## dissociation of adsorbed Ni(CH2CHCH2) into adsorbed Ni(CH2CHCH) and H on Al/Ni-terminated NiAl(110) with 12.8 preadsorbed Al atoms per nm², cell cross-section 0.94 nm^2
r²SCAN+rVV10//rev-vdW-DF2 results
remark: the same calculation in rev-vdW-DF2 missed its lab check on clean surfaces' barriers; the barrier may be too high, as the path starts above the reactants' lowest state; the surface itself rearranges; the barrier may be too low, as DFT didn't follow the whole path; it binds differently on the clean surface
ETS(covered) − ETS(clean), both relative to the gas phase: -0.76 eV

## reaction Ru(C6H6)(chd)* + O* → Ru(cyclo[CH2CHCHCHCHCH])(C6H6)* + OH* on Ru(0001) precovered with 5.0 O per nm², 1.59 nm² cell, chd: 1,3-cyclohexadiene
rev-vdW-DF2 results
remark: this method missed its lab check on clean surfaces' barriers; the clean surface's cell may differ in width
ETS(covered) − ETS(clean), both relative to the gas phase: 0.36 eV

## decomposition of surface-bound MoCl5 to surface-bound MoCl4 and Cl on Mo(110) with 5.3 coadsorbed H atoms per nm², cell cross-section 1.12 nm^2
r²SCAN+rVV10//rev-vdW-DF2 results
remark: the same calculation in rev-vdW-DF2 missed its lab check on clean surfaces' barriers; the clean surface's value is doubtful; further bonds break past the saddle
ETS(covered) − ETS(clean), both relative to the gas phase: -0.07 eV

## the reaction SiCl* → Cl* + Si* on Si-terminated tetragonal MoSi2(112) precovered with 4.8 Si per nm², 1.24 nm² cell
RPBE//rev-vdW-DF2 results
remark: the barrier may be far too high, as the path may not begin at the reactant's lowest pose; the surface itself rearranges; a lower path, on which other bonds change too, may exist; the clean surface's value is doubtful
ETS(covered) − ETS(clean), both relative to the gas phase: 0.44 eV

## decomposition of surface-bound HCHO to surface-bound HCO and H on Ir(111) with 13.6 coadsorbed F atoms per nm², cell cross-section 1.03 nm^2
RPBE//rev-vdW-DF2 results
remark: the clean surface's value is doubtful
ETS(covered) − ETS(clean), both relative to the gas phase: 0.11 eV

## H-H bond scission in adsorbed H2 to give 2 H* on Rh(111) precovered by 9.9 O nm⁻², cell cross-section 1.01 nm^2
RPBE//rev-vdW-DF2 results
remark: the layer rearranges into a higher form than its reference, and a lower one may exist; the search may have missed a lower arrangement of the layer; getting through the layer probably has a higher barrier; it binds differently on the clean surface
ETS(covered) − ETS(clean), both relative to the gas phase: 0.92 eV

## reaction CO* → C* + O* on Al-terminated θ-CuAl2(001) precovered with 10.9 O per nm², cell cross-section 1.46 nm^2
optB88-vdW//rev-vdW-DF2 results
remark: the same calculation in rev-vdW-DF2 missed its lab check on clean surfaces' barriers; the layer has a lower arrangement that the search missed; the saddle has no imaginary mode on a rigid slab; the surface itself rearranges; the layer rearranges into a higher form than its reference, and a lower one may exist; may include a further rebuilding of the surface; the saddle is mainly another motion than the bond's breaking
ETS(covered) − ETS(clean), both relative to the gas phase: -0.06 eV

## the reaction CHC* → CH* + C* on Al/Sc-terminated Al3Sc(111) precovered with 13.8 N per nm², 1.16 nm² cell
r²SCAN+rVV10//rev-vdW-DF2 results
remark: the same calculation in rev-vdW-DF2 missed its lab check on clean surfaces' barriers; the layer has a lower arrangement that the search missed; the barrier may be too high, as the path starts above the reactants' lowest state; the surface itself rearranges; counts from the reactant's rearranged layer; the top may be too high, as its layer is in a higher form than the reactant's; the layer is metastable
ETS(covered) − ETS(clean), both relative to the gas phase: 1.71 eV